Computed values

MgCd5S4Te2 in Cm | r2SCAN | formation energy per atom -0.8 eV atom⁻¹
trigonal Hf2SnS3Te3 in P3m1 | LDA (remark: doubtful: it includes the strain energy of another functional's geometry) | formation energy per atom -0.8 eV atom⁻¹
tetragonal Sc3VRu4 intermetallic in P4/mmm | SevenNet-0 (machine-learned potential) | formation energy per atom -0.5 eV atom⁻¹
K3ZnF6 in P-1 | vdW-DF3-opt1 | formation energy per atom -2.5 eV atom⁻¹